crystal	case	functional	remark	result
hydroxylated α-cristobalite SiO2(101) (4.9 single silanols/nm²)	HfCl4 adsorbed on a full inhibitor layer of (dimethylamino)trimethylsilane (bound by SiMe3(NMe2) + H* → SiC3H9* + C2H7N; 2.5 per nm²), less one molecule per cell,, 1.63 nm² of surface per supercell	transition-state theory on HSE06-D3(BJ)//r²SCAN+rVV10	not checked against measurements; with estimated vibrations	Arrhenius Ea for molecular desorption at 250 °C 1.23 eV; decadic logarithm of the molecular desorption rate constant in s⁻¹ at 150 °C 3.4; decadic logarithm of the molecular desorption rate constant in s⁻¹ at 250 °C 6.2; decadic logarithm of the molecular desorption rate constant in s⁻¹ at 350 °C 8.1
a-HfO2 slab with 6.7 surface OH per nm²	trimethylindium adsorbed on a full inhibitor layer of aniline (bound by aniline + OH* → C6H6N* + H2O; 4.2 per nm²), 1.19 nm² of surface per supercell	transition-state theory on rev-vdW-DF2//r²SCAN+rVV10	not checked against measurements; one patch of a glass that a learned potential made; with estimated vibrations	Arrhenius Ea for molecular desorption at 250 °C 0.42 eV; decadic logarithm of the molecular desorption rate constant in s⁻¹ at 150 °C 11.3; decadic logarithm of the molecular desorption rate constant in s⁻¹ at 250 °C 12.3; decadic logarithm of the molecular desorption rate constant in s⁻¹ at 350 °C 12.9
Ru(0001) with a (2×2) overlayer of 0.25 ML O in hcp hollow sites	tricarbonyl(trimethylenemethane)ruthenium adsorbed on a full inhibitor layer of aniline (bound by aniline → C6H6N* + ½ H2; 4.0 per nm²), less one molecule per cell,, 1.76 nm² of surface per supercell	transition-state theory on optB88-vdW//r²SCAN+rVV10	not checked against measurements; with estimated vibrations	Arrhenius Ea for molecular desorption at 250 °C 1.03 eV; decadic logarithm of the molecular desorption rate constant in s⁻¹ at 150 °C 5.3; decadic logarithm of the molecular desorption rate constant in s⁻¹ at 250 °C 7.7; decadic logarithm of the molecular desorption rate constant in s⁻¹ at 350 °C 9.2
bare W(110) slab	tris(methylcyclopentadienyl)yttrium adsorbed on a full inhibitor layer of (dimethylamino)trimethylsilane (bound by SiMe3(NMe2) → SiC5H14N* + ½ H2; 2.0 per nm²), 1.48 nm² of surface per supercell	transition-state theory on r²SCAN+rVV10	not checked against measurements; with estimated vibrations	Arrhenius Ea for molecular desorption at 250 °C 0.95 eV; base-10 logarithm of the Arrhenius A factor for non-dissociative desorption in s⁻¹ at 250 °C 19.9; decadic logarithm of the molecular desorption rate constant in s⁻¹ at 150 °C 8.5; decadic logarithm of the molecular desorption rate constant in s⁻¹ at 250 °C 10.7; decadic logarithm of the molecular desorption rate constant in s⁻¹ at 350 °C 12.1
bare TiN(100) slab	bis(cyclopentadienyl)nickel adsorbed on a full inhibitor layer of aniline (bound by aniline → C6H6N* + ½ H2; 4.5 per nm²), less one molecule per cell,, 1.78 nm² of surface per supercell	transition-state theory on r²SCAN+rVV10	not checked against measurements; with estimated vibrations	Arrhenius Ea for molecular desorption at 250 °C 0.58 eV; base-10 logarithm of the Arrhenius A factor for non-dissociative desorption in s⁻¹ at 250 °C 16.7; decadic logarithm of the molecular desorption rate constant in s⁻¹ at 150 °C 9.7; decadic logarithm of the molecular desorption rate constant in s⁻¹ at 250 °C 11.1; decadic logarithm of the molecular desorption rate constant in s⁻¹ at 350 °C 12.0
bare Cu(111)	HfCl4 adsorbed on a full inhibitor layer of isopropanol (bound by iPrOH → C3H7O* + ½ H2; 3.4 per nm²), less one molecule per cell,, 1.48 nm² cell	transition-state theory on rev-vdW-DF2//r²SCAN+rVV10	not checked against measurements; with estimated vibrations	Arrhenius Ea for molecular desorption at 250 °C 0.57 eV; decadic logarithm of the molecular desorption rate constant in s⁻¹ at 150 °C 10.0; decadic logarithm of the molecular desorption rate constant in s⁻¹ at 250 °C 11.3; decadic logarithm of the molecular desorption rate constant in s⁻¹ at 350 °C 12.2